rhombohedral Bi2Se3 in R-3m, N on Se's site, on the 6c site with 3 Bi neighbours at a mean 2.85 Å, with the pure elements as reservoirs; rev-vdW-DF2 with HSE06 band edges (remark: not checked against measurements); formation energy with Fermi level in mid gap: 2.73 eV; most stable charge with Fermi level in mid gap: -1 e
cubic TiSrO3, silver on the strontium site, chemical potentials referenced to the elemental phases; r2SCAN with HSE06 band edges (remark: not checked against measurements); formation energy with Fermi level in mid gap: 7.05 eV; most stable charge with Fermi level in mid gap: -1 e
GaAl3P4 in P-43m, Fe on Al's site, an ordered alloy, with the pure elements as reservoirs; HSE06 (remark: a hybrid suits this metal reservoir poorly; not checked against measurements); formation energy with Fermi level in mid gap: 1.63 eV; most stable charge with Fermi level in mid gap: -1 e; formation energy with Fermi level at valence band top (charge 0): 1.77 eV; formation energy with Fermi level at valence band top (charge -1): 2.79 eV
orthorhombic Sb2S3, titanium interstitial defect, optimal growth conditions for doping, Ti at -3.5 eV on a chemical-potential scale where the pure element is 0; r2SCAN+rVV10 with HSE06 band edges (remark: a lower state may be missing; not checked against measurements); formation energy with Fermi level in mid gap: 1.63 eV
HfZrO4 in P21, Se on O's site, an ordered alloy, on the 2a site with 2 Zr + 1 Hf + 1 O neighbours at a mean 2.21 Å, with the pure elements as reservoirs; HSE06 (remark: not checked against measurements); formation energy with Fermi level in mid gap: 6.55 eV; most stable charge with Fermi level in mid gap: 0.00 e; formation energy with Fermi level at valence band top (charge +4): -0.40 eV; formation energy with Fermi level at valence band top (charge +2): 2.32 eV; formation energy with Fermi level at valence band top (charge 0): 6.55 eV
Aurivillius-phase Ta2Bi2SrO9 in Cmc2_1, #36, cerium on the strontium site, chemical potentials referenced to the elemental phases; rev-vdW-DF2 with HSE06 band edges (remark: not checked against measurements); formation energy with Fermi level in mid gap: -2.26 eV; most stable charge with Fermi level in mid gap: 2 e
cubic BAs in F-43m, interstitial Pd, with the pure elements as reservoirs; HSE06 (remark: a lower state may be missing; a hybrid suits this metal reservoir poorly; not checked against measurements); formation energy with Fermi level in mid gap: 4.06 eV; most stable charge with Fermi level in mid gap: 0.00 e; formation energy with Fermi level at valence band top (charge 0): 4.06 eV
YAl3N4 in Cm, Bi on Al's site, an ordered alloy, on the 2a site with 4 N neighbours at a mean 1.96 Å, with the pure elements as reservoirs; rev-vdW-DF2 with HSE06 band edges (remark: not checked against measurements); formation energy with Fermi level in mid gap: 4.81 eV; most stable charge with Fermi level in mid gap: 0.00 e
Ge4SeS3 in P-1, #2, hafnium on the germanium site, ordered alloy, Wyckoff site 2i with 3 S neighbors at an average distance of 2.44 Å, chemical potentials of the pure elements; HSE06 (remark: a hybrid suits this metal reservoir poorly; not checked against measurements); formation energy with Fermi level in mid gap: -1.43 eV; most stable charge with Fermi level in mid gap: 2 e; formation energy with Fermi level at valence band top (charge +2): -3.06 eV; formation energy with Fermi level at valence band top (charge +1): -2.19 eV; formation energy with Fermi level at valence band top (charge 0): -0.97 eV
Zn4SeS3 in P-43m, C on S's site, an ordered alloy, in the growth that favours it most, with chemical potentials relative to the elements of 0 eV for C and -1.97 eV for S; r2SCAN with HSE06 band edges (remark: not checked against measurements); formation energy with Fermi level in mid gap: 3.68 eV
Si2CN4 in Aea2, #41, nickel on the silicon site, chemical potentials referenced to the elemental phases; r2SCAN with HSE06 band edges (remark: not checked against measurements); formation energy with Fermi level in mid gap: 4.96 eV; most stable charge with Fermi level in mid gap: -1 e
GeAsSe in Pnna, interstitial Pd, with the pure elements as reservoirs; rev-vdW-DF2 with HSE06 band edges (remark: a lower state may be missing; not checked against measurements); formation energy with Fermi level in mid gap: 0.41 eV; most stable charge with Fermi level in mid gap: 0.00 e